{"formula": "β-Si3N4(0001) with 6.0 NH2 and 6.0 NH per nm²", "case": "reaction N-H* + BEt3 → N-BEt2* + C2H6 (first ligand exchange), 1.50 nm² cell", "xc": "rev-vdW-DF2//r2SCAN+rVV10", "remark": "r2SCAN+rVV10 missed its lab check on barriers", "reaction barrier with respect to the adsorbed initial state [eV]": 1.50, "transition state energy ETS referenced to the non-interacting reactants [eV]": 0.60, "E(TS) − E(adsorbed products) [eV]": 2.27, "overall barrier for reaction and desorption, taken as the largest uphill energy difference from any earlier to any later state [eV]": 1.50}
{"formula": "hydroxylated (001) surface of anatase TiO2 with 4.7 terminal OH groups per nm²", "case": "N atom (in C2H8N, which has no bond to the surface; bonded to 2 H and 2 C; donating 2 H bonds to O) of reacted HNMe2 (turned into C2H8N (with H from the slab, with no bond to the surface)), at a coverage of 0.78/nm²", "xc": "HSE06 ΔSCF on r2SCAN+rVV10 geometries", "remark": "the real surface's full reconstruction is left out; other products may be lower", "N 1s BE (vs. E_vac of the adsorbate-free surface, one-point calibration to experiment) [eV]": 407.21}
{"formula": "MgF2(110)", "case": "ligand transfer F* + SiBr4 → Br* + SiFBr3, which hands Br to a top Mg atom (originally bonded to 5 F), 1.58 nm² surface cell", "xc": "HSE06-D3(BJ)//r2SCAN+rVV10", "remark": "not checked against measurements", "lowest bound-state energy found, referenced to the separated reactants [eV]": -1.31}
{"formula": "oxidation in aqueous solution of the Si-Si bond in Si(OH)-Si at a corner atom of a ten-silicon-atom cage capped with H, mimicking a (111) face, by H2O2 together with HCl", "case": "1 mol dm⁻³ preassociated etchant, 3 further water molecules treated explicitly, oxidation in more than one elementary step", "xc": "ωB97M-V/SMD//B3LYP-D4", "remark": "this method missed its lab check", "relative Gibbs energy of the pre-reactive complex (25 °C, separated reactants as zero) [kJ mol⁻¹]": 20.3, "ΔG‡(TS1) vs. separated reactants (Si–O formation + H transfer, 25 °C) [kJ mol⁻¹]": 92.9, "Gibbs energy of the addition intermediate at 25 °C measured from the isolated reactants [kJ mol⁻¹]": 85.6, "G_rel of TS2 (Si–O formation + Si–Si scission + O–O scission + H transfer, 25 °C, zero at isolated reactants) [kJ mol⁻¹]": 113.0, "relative free energy of the product complex (PC) at 25 °C, with the sum of the isolated reactants set to zero [kJ mol⁻¹]": -489.6}
{"formula": "α-cristobalite SiO2(101) with 4.9 single silanols per nm²", "case": "band of the bend of CH bonded to two C and Ru (mixed with the C-C stretch of CH bonded to two C and Ru; the 4th highest in wavenumber of 6 such; 2 modes per cell) at the reacting site before the step O-Ru(C5H5)(CO)2* + H2O → O-Ru(OH)(CO)2* + CpH (earlier: RuCpEt(CO)2 binds at O-H and loses Et as C2H6), 1.6 nm² cell", "xc": "rev-vdW-DF2", "remark": "such values missed their lab check in r2SCAN+rVV10", "intensity-weighted band centre (harmonic) [1/cm]": 1000}
{"formula": "bare m-HfO2(001) surface", "case": "C atom (bonded to H, 2 C and Co; one of 5 alike) of intact adsorbed CoCp(CO)2, at a coverage of 0.95/nm²", "xc": "r2SCAN on r2SCAN+rVV10 geometries", "remark": "the surface is metastable, as it has a lower form; a bond of the surface opens", "Bader effective charge of carbon in the ground state [e]": -0.20, "spread of the C 1s initial-state shifts across like atoms (highest minus lowest) [eV]": 0.27}
{"formula": "F_O defect in a-Ga-Zn-O (Ga/Zn = 2/1)", "xc": "HSE06 (relaxed in HSE06)", "remark": "a learned potential made the glass; not checked against measurements", "standard deviation over sites of the Fermi level, counted upwards from the conduction band minimum, at which the ion takes two electrons and parts into a neutral O vacancy and a distant ion (charge +1) [eV]": 0.21}
{"formula": "orthorhombic (Pca2_1) ZrO2(001) ferroelectric capacitor with W(110) electrodes at zero bias", "case": "8 cation planes thick, bcc W strained to fit the film, abrupt single-domain model, polarization counted from cubic fluorite, with 1/2 O removed and 1/2 F added for each outermost cation at its top interface, polarized away from the top interface", "xc": "r2SCAN+rVV10", "remark": "not checked against measurements", "ratio of the out-of-plane polarization in the middle of the film to that of the bulk [%]": 108}
{"formula": "amorphous In-Ga-Zn oxide (In:Ga:Zn = 1:2:1)", "case": "In atom (bonded to 6 O; 2.70 Å from the defect) at interstitial H (charge +1; as a hydroxyl; nearest metals Ga at 2.3 Å, Ga at 2.6 Å, In at 2.7 Å, Ga at 2.8 Å and In at 3.0 Å)", "xc": "r²SCAN", "remark": "not checked against measurements; a learned potential made the glass; without the cell's charged background, about 0.2 eV higher per unit of positive charge; with the core hole its sign may differ", "initial-state In 1s core-level binding energy shift relative to the In average in the defect-free film [eV]": 0.01, "initial-state contribution to the In 1s binding energy shift, referenced to the same atom with no defect present [eV]": 0.32}
{"formula": "calcium-doped Zn0.67Mg0.33O, hexagonal BN-like polymorph with planarity enforced, 16.7% cation-site doping", "case": "fully relaxed, single Zn24Mg16Ca8O48 SQS", "xc": "GGA-PBEsol", "remark": "not checked against measurements", "a-axis lattice parameter [Å]": 3.533, "unit-cell dimension along the c axis [Å]": 4.413}
{"formula": "sublimation 1/2 Au2(C10H17N2)2(s) → AuC10H17N2(g) (C10H17N2 has SMILES CC1(C)CC2CC(C)(C)[N-]C2=N1)", "case": "molecular crystal of Pbca symmetry, primitive cell containing 4 formula units", "xc": "r2SCAN-D4//rev-vdW-DF2", "remark": "the same calculation in rev-vdW-DF2 missed its lab check on differences between like compounds", "ΔH_sub(298 K) [kJ mol⁻¹]": 349.4}
{"formula": "diffusion of sulfur along a Σ7 (321)[-111] symmetrical tilt grain boundary in face-centered cubic copper", "xc": "r²SCAN", "remark": "this method missed its lab check", "energy of the segregated solute minus that at its most stable site in bulk Cu [eV]": -1.09}
{"formula": "dissociation SiHCl3* → SiHCl2* + Cl* on the mixed Ru/Si-terminated RuSi(110) surface (CsCl structure) precovered with 6.2 CO per nm²", "case": "surface cell area 0.97 nm²", "xc": "harmonic transition-state theory on optB88-vdW//rev-vdW-DF2", "remark": "the same calculation in rev-vdW-DF2 missed its lab check on clean surfaces' barriers; DFT didn't follow the whole path", "base-10 logarithm of the forward reaction rate constant in s⁻¹ at 200 °C": -3.6, "base-10 logarithm of the forward reaction rate constant in s⁻¹ at 300 °C": -1.1, "base-10 logarithm of the forward reaction rate constant in s⁻¹ at 400 °C": 0.8, "log₁₀ of the reaction probability per gas-surface collision at 300 °C, without blocking by the layer": -11.8}
{"formula": "germanium", "case": "Mn in an interstitial position, at the measured lattice, charge +2, spin 5/2, about Td symmetry, nucleus: Ge with 4 Ge at 2.45 to 2.53 Å and 1 Mn at 2.88 Å, 2.88 Å from the atom with the most spin, mean of 6 alike", "xc": "r2SCAN on HSE06 geometries", "spin density integrated over the atom's Voronoi cell [electrons]": 0.032}
{"formula": "a-GaZnO (Ga:Zn = 5:1)", "case": "O atom (bonded to 3 Ga and 1 Zn at 1.88 to 2.28 Å), quenched structure 5, no defects", "xc": "HSE06 on r2SCAN geometries", "remark": "such values missed their lab check; a learned potential made the glass; the sign means little, as η is near 1", "¹⁷O NMR quadrupolar coupling parameter C_Q [MHz]": 3.28}
{"formula": "O vacancy near the a-SiO2/monolayer-MoS2 interface", "case": "within a-SiO2, 7.5 Å beyond interface 1, first shell of 2 Si", "xc": "HSE06+D3(BJ)", "remark": "one site in one model; one charge is only metastable; includes a wider rearrangement of the stack; not converged with the cell's size; this method missed its lab check", "Fermi level at the +2/0 charge-state crossover, relative to the monolayer MoS2 VBM [eV]": -0.07, "ε(+2/0) below the CBM of monolayer MoS2 [eV]": 2.19, "(+2/0) charge transition level above the VBM of amorphous SiO2 [eV]": 2.67, "EC − Et (+2/0, a-SiO2) [eV]": 4.80}